Computed values

When LiBGeS4 (C2) is calculated with evGW0@r2SCAN, the calculated band-gap energy is 2.81 eV.
We ran DFT-LDA on tetragonal Hf6Ga2C (P4/mmm, tetragonal) and found that its average DOS within approximately ±0.2 eV of the Fermi level is 0.761 states/eV per atom.
We ran PET-MAD-S 1.6 (machine-learned potential) on Cu3W13 (Amm2) and found that its Voigt–Reuss–Hill shear modulus is 97.89 GPa, its VRH Young's modulus is 258.4 GPa, its Poisson's ratio (Voigt–Reuss–Hill average) is 0.320, its speed of sound (longitudinal, polycrystalline) is 4.597 km s⁻¹, its aggregate shear-wave velocity VS is 2.364 km s⁻¹ and its θD from the mean sound velocity is 317.6 K.
We ran HSE06+D3 on monoclinic auric chloride (AuCl3) (P2_1/c, monoclinic) and found that its calculated band-gap energy is 2.60 eV.
In the lab, MnGeO3 (orthopyroxene, Pbca) shows a density of 4.777 g/cm³ (calculated from lattice constants, X-ray diffraction). When MnGeO3 (Cmcm) is calculated with DFT (PBEsol) (remark: not the ground state), the lattice parameter a is 2.856 Å, the lattice constant b is 9.622 Å, the length of lattice vector c is 7.024 Å, the mass density is 6.041 g/cm^3 and the average nearest-neighbor distance ⟨dNN⟩ is 1.960 Å.
When cubic Hf7AlN2 (Fm-3m, cubic) (cell parameters taken from Ti7AlN2) is calculated with BEEF-vdW, the average DOS within approximately ±0.2 eV of the Fermi level is 0.690 states/eV per atom, the Voigt–Reuss–Hill shear modulus is 133.2 GPa, the VRH Young's modulus is 352.9 GPa, the second-order elastic constant C11 is 561.2 GPa, the second-order elastic constant C12 is 224.7 GPa and the second-order elastic constant C44 is 113.8 GPa.
When Mn6SSe4Te (P3m1) is calculated with DFT-LDA (remark: doubtful: it includes the strain energy of another functional's geometry), the formation energy from the elements is 0.12 eV per atom.
When hexagonal UPt2Al3 (P6/mmm, hexagonal) is calculated with HISS (remark: not the ground state; doubtful), the volume is 17.7 Å³/atom.
When trigonal Ba3MnSb2O6 (P-3m1, trigonal) (external pressure of 9 GPa) is calculated with r2SCAN+rVV10, the average DOS within approximately ±0.4 eV of the Fermi level is 0.154 states/eV per atom, the spin polarization near the Fermi level is 31.50 % and the largest atomic spin magnetic moment is 4.247 μ_B.
We ran DFT (r2SCAN) on hexagonal ZrNi7 (P-6m2, hexagonal) and found that its mass density is 8.912 g/cm^3, its average nearest-neighbor distance ⟨dNN⟩ is 2.473 Å, its lattice parameter a is 5.114 Å, its length of lattice vector c is 4.130 Å and its average distance from the Zr site to its 12 nearest neighbors is 2.578 Å.
We ran MACE-MPA-0 (machine-learned potential) on monoclinic Ta2Mo5 (C2/m, monoclinic) and found that its bulk modulus B0 is 313 GPa.
When orthorhombic sodium sulfhydrate (NaHS) (Aem2, orthorhombic) (cell parameters taken from AgHS) is calculated with HLE17, the hole effective mass (harmonic mean over directions) is 1.605 m_0.